Compound; Symmetry; Case; Functional; Result
Cd0.75Mn0.25Se; P63mc; random alloy; r²SCAN+rVV10; "mixing energy 3.8 meV/atom; interaction parameter 0.041 eV per shared site; net spin moment 0.00 μB/atom"
Hf₅Ir₃ intermetallic; P6₃/mcm; Ir-193 Mossbauer data; DFT (r2SCAN); "quadrupole splitting (Ir) -0.79 mm/s; field gradient Vzz (Ir) -4.76 ×10²¹ V/m²; field gradient's asymmetry (Ir) 0.68"